DFT results

Q: What does r2SCAN give for Ba12FeRu3O28 (P1)?
A: The maximum local magnetic moment is 2.15 μB, the magnetization is 0.10 T and the energetic preference for ferromagnetism over the lowest-lying alternative ordering is 6 meV per magnetic atom.

Task: estimate the PBEsol result for Pr3CuSi3 (Imm2).
Answer: compression modulus 81 GPa

Task: estimate the r2SCAN+rVV10 result for 1T-NiTe2 (P-3m1).
Answer: crystallographic density Dx 7.68 g cm⁻³, cohesive energy 3.55 eV/atom and D(EF) 0.516 per eV per atom
Experiment gives NiTe2 (P-3m1) a density of 7.74 g/cm³ (CdI2 type, X-ray density, X-ray powder diffraction).

Task: estimate the derived from HSE06, and from the study of self-trapping (r2SCAN, with the carrier's self-interaction removed) result for alpha-lithium aluminum hexahydride.
Answer: calculated bandgap minus the depth of the self-trapped hole (STH) level 3.77 eV

Task: estimate the a hydrogen-like model (on r2SCAN+rVV10's band mass) result for the Li interstitial (Li_{i}) in SrCaMgP2 (Cmc2_1) (remark: a hydrogen-like estimate).
Answer: donor level below the CBM 0.02 eV and min(ET − EV, EC − ET) for the deepest defect level 0.02 eV

Q: What does r2SCAN+rVV10 give for a (111)-oriented surface of In5Bi3 (I4/mcm)?
A: The electron work function is 4.2 eV.

Task: estimate the r2SCAN result for the (10-12) surface of Y2NpRu3 (P63/mmc) (remark: on (10−12), O next to Np and Y, H to Ru and Y).
Answer: r2SCAN energy of H2O fragments coadsorbed on neighboring sites -3.18 eV

Task: estimate the r2SCAN result for a (0001)-oriented surface of Zr8In4CN3 (P-3m1).
Answer: surface formation energy 1.8 J/m²

Task: estimate the r2SCAN result for a (11-20)-oriented surface of Ru4Ir3 (P6_3/m).
Answer: electron work function 4.9 eV

Q: What does r2SCANh give for Bi8Ga16WS31 (P1)?
A: The calculated VBM–CBM gap is 1.4 eV.

Task: estimate the r2SCAN, from the Fermi surface result for LaAl (Cmcm).
Answer: direction-averaged plasma frequency 2.52 eV

Task: estimate the r2SCAN+rVV10 result for PtC4O2N2H10Cl2 (P-1).
Answer: magnetic moment per atom 0.0 Bohr magnetons per atom

Q: What does DD-r2SCANH with spin-orbit coupling give for Cs3AcF6 (P2_1/c)?
A: The calculated VBM–CBM gap is 10.4 eV.

Task: estimate the RPBE result for a (201)-oriented surface of Ce2GdSi2 (P4/mbm).
Answer: O adsorption energy (RPBE) -3.064 eV

Q: What does r2SCAN give for HfPt8 (I4/mmm)?
A: The E_form is -0.6 eV/atom.

Task: estimate the r2SCAN result for a (041)-oriented surface of SrNiAl4 (Cmcm) (spin-restricted).
Answer: surface formation energy 1.0 J/m²

Task: estimate the r2SCAN result for CaBi6O4(PO4)4 (P-1).
Answer: crystallographic density Dx 6.89 g cm⁻³, formation energy ΔEcp relative to the most competing phases -26 meV per atom and cohesive energy 4.88 eV/atom

Task: estimate the r2SCAN result for Ba9Sc2Si6O24 (R-3).
Answer: E_form -3.3 eV/atom

Q: What does r2SCAN+D4 give for Ta3Te4S2 (C2/m)?
A: The volume per atom is 26 Å³ per atom.

Q: What does r2SCAN give for ZnGa2GeN4 (I-42m)?
A: The Eb (hydrogenic donor) is 26.1 meV, the aB* of a hydrogen-like donor is 27.3 angstrom and the total (electronic + ionic) dielectric constant ε0 for screening of a point charge is 10.1.

Q: What does r2SCAN, from the elastic constants give for Sc6MoO12 (R-3)?
A: The polycrystalline P-wave velocity VP is 8.14 km/s, the polycrystalline shear wave velocity vs is 4.30 km/s and the elastic Debye temperature is 632 K.

Q: What does r2SCAN give for a (111)-oriented surface of NbMo (Fd-3m)?
A: The electron work function is 3.6 eV.

Task: estimate the r2SCAN+rVV10 result for Bi7ReSb24Se48 (Cm).
Answer: compression modulus 28 GPa

Q: What does r2SCAN give for Ga4GeSb2Te (I-4)?
A: The E_form is -0.2 eV/atom.

Task: estimate the r2SCAN+rVV10 result for RbErS2 (R-3m) (remark: 4f levels left out).
Answer: calculated VBM–CBM gap 2.6 eV

Task: estimate the HSE06 result for Li4Sc2O5 (Cmmm).
Answer: calculated Eg^dir 5.10 eV

Q: What does r2SCAN give for CaZrP2 (I4_1/amd)?
A: The E_form is -1.4 eV/atom.

Task: estimate the a hydrogen-like model (on r2SCAN+rVV10's band mass) result for In on Cd's site in Na6Cd7S10 (Cm) (remark: a hydrogen-like estimate).
Answer: min(ET − EV, EC − ET) for the deepest defect level in HSE06 0.03 eV and impurity donor depth below the bottom of the conduction band with the HSE06 hybrid functional 0.03 eV

Task: estimate the HSE06 with spin-orbit coupling where it matters, at 300 K result for Ti3SnO8 (Immm).
Answer: electron density-of-states effective mass (HSE06) 1.26 m_0

Task: estimate the r2SCAN result for Sc3SiN2 (P63/mmc).
Answer: G 114 GPa and Young's modulus E 274 GPa

Task: estimate the PBEsol result for a (10-10)-oriented surface of Mo2Co3Si (P6_3/mmc) (spin-restricted).
Answer: surface formation energy 3.3 J/m²

Task: estimate the r2SCAN result for DyIrSi (Pnma).
Answer: elongation of the equilibrium morphology 1.19, Wulff shape flatness 1.069, relative area of the most exposed facet family in the Wulff construction 33 %, surface energy weighted by Wulff facet area fractions 1.51 J/m², formation energy at a particle size of 5 nm -0.948 eV/atom and sphericity of the equilibrium crystal shape 0.93